First-principles data

formula & case & functional & lowest unoccupied orbital energy of the slab on the vacuum scale after the step, once any gaseous product has left [eV] \\
\hline
α-cristobalite SiO2(101) with 4.9 single silanols per nm² & reaction O-Si(OEt)3* + N2H4 → O-Si(OEt)2(NHNH2)* + EtOH (co-reactant's ligand exchange; following O-H* + Si(OEt)4 → O-Si(OEt)3* + EtOH; the grafted Si is bonded to one O of the surface), 1.63 nm² cell & HSE06-D3(BJ)//r2SCAN+rVV10 & -0.74 \\